Simulation summary

Ba2AgAu [Pmc21] was studied in r²SCAN, where its barium 5d density of states at the Fermi energy per eV per barium atom equals 0.83, its silver 4d density of states at the Fermi energy per eV per silver atom equals 0.023 and its gold 5d density of states at the Fermi energy per eV per gold atom equals 0.035.

Within r²SCAN, Au5Al3 [Cm] is found to have a gold 5d density of states at the Fermi energy per eV per gold atom of 0.058 and an aluminum 3p density of states at the Fermi energy per eV per aluminum atom of 0.26.

Hf4RhIr3 [I4/mmm] was studied in r²SCAN, where its hafnium 5d density of states at the Fermi energy per eV per hafnium atom equals 0.53, its rhodium 4d density of states at the Fermi energy per eV per rhodium atom equals 0.72 and its iridium 5d density of states at the Fermi energy per eV per iridium atom equals 0.44.

Within r²SCAN, Zr3FeSi3 [C2/m] is found to have a zirconium 4d density of states at the Fermi energy per eV per zirconium atom of 0.54, an iron 3d density of states at the Fermi energy per eV per iron atom of 0.82 and a silicon 3p density of states at the Fermi energy per eV per silicon atom of 0.089.

TiFeCo2Ir2Ga2 [P-4m2] was studied in r²SCAN, where its titanium 3d density of states at the Fermi energy per eV per titanium atom equals 0.27, its iron 3d density of states at the Fermi energy per eV per iron atom equals 0.054, its cobalt 3d density of states at the Fermi energy per eV per cobalt atom equals 0.12, its iridium 5d density of states at the Fermi energy per eV per iridium atom equals 0.18, its gallium 4s density of states at the Fermi energy per eV per gallium atom equals 0.018 and its gallium 4p density of states at the Fermi energy per eV per gallium atom equals 0.17.

Ni5Ge [C2/m] was studied in r²SCAN, where its nickel 3d density of states at the Fermi energy per eV per nickel atom equals 0.97, its germanium 4s density of states at the Fermi energy per eV per germanium atom equals 0.072 and its germanium 4p density of states at the Fermi energy per eV per germanium atom equals 0.20.

Within r²SCAN, La2Ir3Ge [R-3m] is found to have a lanthanum 5d density of states at the Fermi energy per eV per lanthanum atom of 0.54, a lanthanum 4f density of states at the Fermi energy per eV per lanthanum atom of 0.093, an iridium 5d density of states at the Fermi energy per eV per iridium atom of 0.42, a germanium 4s density of states at the Fermi energy per eV per germanium atom of 0.072 and a germanium 4p density of states at the Fermi energy per eV per germanium atom of 0.27.

Sc2Ir2GaAl3 [Cm] was studied in r²SCAN, where its scandium 3d density of states at the Fermi energy per eV per scandium atom equals 0.82, its iridium 5d density of states at the Fermi energy per eV per iridium atom equals 0.38, its gallium 4s density of states at the Fermi energy per eV per gallium atom equals 0.032, its gallium 4p density of states at the Fermi energy per eV per gallium atom equals 0.40 and its aluminum 3p density of states at the Fermi energy per eV per aluminum atom equals 0.38.

Ga2Al2Sn [P4/mbm] was studied in r²SCAN, where its gallium 4s density of states at the Fermi energy per eV per gallium atom equals 0.088, its gallium 4p density of states at the Fermi energy per eV per gallium atom equals 0.22, its aluminum 3p density of states at the Fermi energy per eV per aluminum atom equals 0.20, its tin 5s density of states at the Fermi energy per eV per tin atom equals 0.063 and its tin 5p density of states at the Fermi energy per eV per tin atom equals 0.35.

Within r²SCAN, KAu3Si2 [C2/m] is found to have a gold 5d density of states at the Fermi energy per eV per gold atom of 0.015 and a silicon 3p density of states at the Fermi energy per eV per silicon atom of 0.16.

Within r²SCAN, La2MnPt7P3 [I-4m2] is found to have a lanthanum 5d density of states at the Fermi energy per eV per lanthanum atom of 0.37, a lanthanum 4f density of states at the Fermi energy per eV per lanthanum atom of 0.044, a manganese 3d density of states at the Fermi energy per eV per manganese atom of 0.069, a platinum 5d density of states at the Fermi energy per eV per platinum atom of 0.38 and a phosphorus 3p density of states at the Fermi energy per eV per phosphorus atom of 0.28.

Within r²SCAN, CaAu2Al2 [I4/mmm] is found to have a calcium 3d density of states at the Fermi energy per eV per calcium atom of 0.44, a gold 5d density of states at the Fermi energy per eV per gold atom of 0.12 and an aluminum 3p density of states at the Fermi energy per eV per aluminum atom of 0.54.

Within r²SCAN+rVV10, Cs4Sc6CCl13 [I41/amd] is found to have a scandium 3d density of states at the Fermi energy per eV per scandium atom of 1.01, a carbon 2p density of states at the Fermi energy per eV per carbon atom of 0.003 and a chlorine 3p density of states at the Fermi energy per eV per chlorine atom of 0.016.

NbWSeS3 [Pm] was studied in r²SCAN+rVV10, where its niobium 4d density of states at the Fermi energy per eV per niobium atom equals 0.92, its tungsten 5d density of states at the Fermi energy per eV per tungsten atom equals 0.74, its selenium 4p density of states at the Fermi energy per eV per selenium atom equals 0.12 and its sulfur 3p density of states at the Fermi energy per eV per sulfur atom equals 0.13.

Cr2MnRu [Pmmm] was studied in r²SCAN, where its chromium 3d density of states at the Fermi energy per eV per chromium atom equals 0.56, its manganese 3d density of states at the Fermi energy per eV per manganese atom equals 0.18 and its ruthenium 4d density of states at the Fermi energy per eV per ruthenium atom equals 0.92.

HfNbAg2Ge4 [P4mm] was studied in r²SCAN, where its hafnium 5d density of states at the Fermi energy per eV per hafnium atom equals 0.36, its niobium 4d density of states at the Fermi energy per eV per niobium atom equals 0.46, its silver 4d density of states at the Fermi energy per eV per silver atom equals 0.036, its germanium 4s density of states at the Fermi energy per eV per germanium atom equals 0.026 and its germanium 4p density of states at the Fermi energy per eV per germanium atom equals 0.19.